reaction HCl* + O* → OH* + Cl* on Al-terminated θ-CuAl2(001) | harmonic transition-state theory on optB88-vdW//rev-vdW-DF2 (remark: the same calculation in rev-vdW-DF2 missed its lab check on barriers; no saddle, as the path falls straight to the products) | log10 k_fwd (s⁻¹ per site, unit coverages) at 200 °C 12.7 | log10 k_fwd (s⁻¹ per site, unit coverages) at 300 °C 12.6 | log10 k_fwd (s⁻¹ per site, unit coverages) at 400 °C 12.5